Compound; Symmetry; System; Theory; Surface energy [J/m²]
K₂Mg₂(SO₄)₃ (110); P2₁3; -; r2SCAN meta-GGA; 0.73
potassium platinum phosphide (KPt₂P₂); C2/m; (001) facet; r2SCAN meta-GGA; 0.36